DFT results

| compound | system | method | remark | result |
|---|---|---|---|---|
| interstitial B at the Σ5 (210)[001] symmetric tilt grain boundary in CsCl-type RuAl | 2.51 solute atoms per nm² | DFT (r2SCAN) | the solute changed the boundary's structure | d_min(B-Ru) 2.16 Å; d_min(B-Al) 2.28 Å; additional expansion perpendicular to the boundary plane vs. the clean boundary 0.13 Å |
| underdense amorphous InGaZnO4 of density 5.24 g/cm³ | O atom (bonded to 2 Ga and 1 Zn; 2.81 Å from the defect) at interstitial H (charge +1; as a hydroxyl; nearest metals In at 2.6 Å, Zn at 2.6 Å, Ga at 2.7 Å, In at 2.8 Å and Zn at 2.8 Å) | DFT (r2SCAN) | such values missed their lab check; a learned potential made the glass; the sign means little, as η is near 1 | ¹⁷O quadrupolar coupling constant C_Q -3.91 MHz; quadrupolar asymmetry parameter ηQ 0.97 |
| Si–N bond cleavage by HF together with H3O⁺ in the silicon nitride cluster model SiF3-NH2 in aqueous solution | 3 further explicit waters, etchant at 1 mol/L, its parts already together, a second alternative to the lowest path found, associative path | DLPNO-CCSD(T)/CBS//B3LYP-D4 plus ωB97M-V/SMD solvation | this method missed its lab check; rough, as a constrained structure stands in for a saddle; ωB97M-V's Si-N barriers are far below those from measured etch rates | overall free-energy barrier ΔG‡ (25 °C, largest climb from the reactants or any earlier minimum) 72.6 kJ mol⁻¹ |
| V_O with NH added, near the amorphous HfO2/amorphous In2O3 interface | 0.6 Å into the amorphous In2O3 from interface 1 | hybrid DFT (HSE06) | one site in one model; not checked against measurements | binding energy (positive if bound) relative to a free NH radical, charge +1 before and after 2.95 eV; binding energy (positive if bound) relative to a free NH radical, charge 0 before and after 3.95 eV |